Compound; Space group; Case; Theory; Remark; Result; lab value
lanthanum hafnate (La2Hf2O7); Fd-3m; lattice parameters set to Lu2Hf2O7 values; r2SCAN+D3(BJ); without LO-TO splitting; highest phonon wavenumber at q = 0 (without LO–TO splitting) 867 cm^-1; unstrained La2Hf2O7 (pyrochlore, Fd-3m): highest zone-centre phonon 755 cm⁻¹ (powder, highest Raman-active mode, F2g, Raman spectroscopy)
B8 barium oxide; -; +2% biaxial strain parallel to (10-10), zero out-of-plane strain; PBEsol; -; calculated VBM–CBM gap 2.45 eV; unstrained BaO (Fm-3m): band gap 3.8 eV
V4GeTe8; F-43m; -; PBEsol; -; "elastic stiffness constant C44 36.63 GPa; maximum site-projected spin moment 1.078 μ_B; Hill-averaged Poisson ratio 0.248; polycrystalline longitudinal sound velocity 3.896 km/s; speed of sound (shear waves, polycrystal) 2.256 km/s; ΘD (elastic) 257.5 K"; -
MgYCu2 intermetallic; Fm-3m; -; LDA; -; "mean density of states in a window of roughly ±0.2 eV centred on EF 0.791 states/eV per atom; average electron speed at the Fermi level 4.429 10⁵ m/s; Hill-averaged shear modulus GH 26.47 GPa; VRH Young's modulus 71.95 GPa; elastic stiffness constant C11 119.9 GPa; elastic stiffness constant C12 68.00 GPa"; -